Crystal & Symmetry & Case & Theory & Remark & Result \\
\hline
AgHg2AlTe4 & I-42m & electrons & HSE06+SOC & - & thermoelectric power at 600 K and a carrier density of 1e+18 cm⁻³ -261 μV K⁻¹; thermoelectric power at 600 K and a carrier density of 1e+19 cm⁻³ -108 μV K⁻¹ \\
Zr3Sn2S8 & C2/m & holes & HSE06+SOC & - & thermoelectric power at 600 K and a carrier density of 1e+18 cm⁻³ 591 μV K⁻¹; thermoelectric power at 600 K and a carrier density of 1e+19 cm⁻³ 394 μV K⁻¹; thermoelectric power at 600 K and a carrier density of 1e+20 cm⁻³ 206 μV K⁻¹; thermoelectric power at 600 K and a carrier density of 1e+21 cm⁻³ 76 μV K⁻¹ \\
Ba3ZnTa2O9 & P-3m1 & electrons & r²SCAN+SOC & - & thermoelectric power at 600 K and a carrier density of 1e+18 cm⁻³ -636 μV K⁻¹; thermoelectric power at 600 K and a carrier density of 1e+19 cm⁻³ -440 μV K⁻¹; thermoelectric power at 600 K and a carrier density of 1e+20 cm⁻³ -259 μV K⁻¹; thermoelectric power at 600 K and a carrier density of 1e+21 cm⁻³ -135 μV K⁻¹ \\
cubic BAs & F-43m & holes & HSE06+SOC & - & thermoelectric power at 600 K and a carrier density of 1e+18 cm⁻³ 540 μV K⁻¹; thermoelectric power at 600 K and a carrier density of 1e+19 cm⁻³ 345 μV K⁻¹; thermoelectric power at 600 K and a carrier density of 1e+20 cm⁻³ 172 μV K⁻¹; thermoelectric power at 600 K and a carrier density of 1e+21 cm⁻³ 62 μV K⁻¹ \\
orthorhombic Ga$_2$Na$_2$GeS$_6$ & No. 43 & free holes & r²SCAN+SOC & - & thermoelectric power at 600 K and a carrier density of 1e+18 cm⁻³ 736 μV K⁻¹; thermoelectric power at 600 K and a carrier density of 1e+19 cm⁻³ 538 μV K⁻¹; thermoelectric power at 600 K and a carrier density of 1e+20 cm⁻³ 344 μV K⁻¹; thermoelectric power at 600 K and a carrier density of 1e+21 cm⁻³ 170 μV K⁻¹ \\
tetragonal Ti$_3$La$_2$Li$_2$O$_{10}$ & No. 139 & free holes & r²SCAN+SOC & - & thermoelectric power at 600 K and a carrier density of 1e+18 cm⁻³ 832 μV K⁻¹; thermoelectric power at 600 K and a carrier density of 1e+19 cm⁻³ 634 μV K⁻¹; thermoelectric power at 600 K and a carrier density of 1e+20 cm⁻³ 436 μV K⁻¹; thermoelectric power at 600 K and a carrier density of 1e+21 cm⁻³ 238 μV K⁻¹ \\
rhombohedral SmTlS$_2$ & No. 166 & free holes & HSE & - & thermoelectric power at 600 K and a carrier density of 1e+18 cm⁻³ 450 μV K⁻¹; thermoelectric power at 600 K and a carrier density of 1e+19 cm⁻³ 257 μV K⁻¹; thermoelectric power at 600 K and a carrier density of 1e+20 cm⁻³ 99 μV K⁻¹ \\
tetragonal Zr$_2$Sr$_3$O$_7$ & No. 139 & free holes & HSE06+SOC & - & thermoelectric power at 600 K and a carrier density of 1e+18 cm⁻³ 730 μV K⁻¹; thermoelectric power at 600 K and a carrier density of 1e+19 cm⁻³ 532 μV K⁻¹; thermoelectric power at 600 K and a carrier density of 1e+20 cm⁻³ 338 μV K⁻¹; thermoelectric power at 600 K and a carrier density of 1e+21 cm⁻³ 168 μV K⁻¹ \\
triclinic AuZnF$_5$ & No. 2 & free holes & HSE06+SOC & - & thermoelectric power at 600 K and a carrier density of 1e+18 cm⁻³ 756 μV K⁻¹; thermoelectric power at 600 K and a carrier density of 1e+19 cm⁻³ 558 μV K⁻¹; thermoelectric power at 600 K and a carrier density of 1e+20 cm⁻³ 360 μV K⁻¹; thermoelectric power at 600 K and a carrier density of 1e+21 cm⁻³ 168 μV K⁻¹ \\
monoclinic SrB$_2$S$_4$ & No. 14 & free holes & HSE06+SOC & - & thermoelectric power at 600 K and a carrier density of 1e+18 cm⁻³ 705 μV K⁻¹; thermoelectric power at 600 K and a carrier density of 1e+19 cm⁻³ 506 μV K⁻¹; thermoelectric power at 600 K and a carrier density of 1e+20 cm⁻³ 308 μV K⁻¹; thermoelectric power at 600 K and a carrier density of 1e+21 cm⁻³ 106 μV K⁻¹ \\
cubic ZnS$_2$ (zinc disulfide) & No. 205 & free holes & HSE06+SOC & - & thermoelectric power at 600 K and a carrier density of 1e+18 cm⁻³ 638 μV K⁻¹; thermoelectric power at 600 K and a carrier density of 1e+19 cm⁻³ 440 μV K⁻¹; thermoelectric power at 600 K and a carrier density of 1e+20 cm⁻³ 246 μV K⁻¹; thermoelectric power at 600 K and a carrier density of 1e+21 cm⁻³ 86 μV K⁻¹ \\
Ag2CuPTe4 & I-4 & electrons & r²SCAN+SOC & The undoped crystal's own electrons and holes change the coefficient by 10 μV/K or more up to 10¹⁹ per cm³ at 300 K, up to 10²⁰ at 600 K and up to 10²⁰ at 900 K, and the second set's often at heavier doping and lower temperature too. Those values, of which some even have their sign reversed, hang on the overlap, and on giving electrons and holes the same relaxation time. r2SCAN can close a real gap. HSE06 gives these bands a gap of 0.37 eV & thermoelectric power at 600 K and a carrier density of 1e+18 cm⁻³ 10 μV K⁻¹; thermoelectric power at 600 K and a carrier density of 1e+19 cm⁻³ -8 μV K⁻¹; thermoelectric power at 600 K and a carrier density of 1e+20 cm⁻³ -104 μV K⁻¹; thermoelectric power at 600 K and a carrier density of 1e+21 cm⁻³ -74 μV K⁻¹ \\